DFT results

With DFT-PBEsol, we obtain for VRu2NbO8 (Pm) (lattice parameters set to VTa2NbO8 values) a ⟨d_NN⟩ of 1.918 Å and an average nearest-neighbor distance at the 6-coordinate Ru site of 2.022 Å.
With DFT-r2SCAN, we obtain for Mg3Zn2CdO6 (Pm) (uniaxial [010] strain of -0.8%) a length of lattice vector a of 5.699 Å, a b lattice parameter of 3.249 Å, a cell length c of 8.099 Å, a crystal density of 4.563 g/cm3, a ⟨d_NN⟩ of 1.983 Å and a smallest first-neighbour distance of magnesium of 1.946 Å.